First-principles data

Compound  Space group  Case  Theory  Mean atomic volume [Å^3/atom]
CdLiSBr  P3m1  -  DFT (LDA)  24
Hg3CdRh2  Cmmm  -1.5% uniaxial deformation along [010]  SOGGA11  18
Ra2AsI  R-3m  -  rev-vdW-DF2  45
CdSn3Se4  P4/mmm  -  r²SCAN+SOC  26
GePtO4  I41md  -  SevenNet-l3i5+D3(BJ) (machine-learned potential)  10
Zr2CoAs4  P-4m2  -  hybrid DFT (HSE06)  18
Sn2Cd2P3Sb  C2  +3% (010) biaxial strain  PET-OMat-S (machine-learned potential)  29
zinc-blende AlP  F-43m  -  SevenNet-0 (machine-learned potential)  21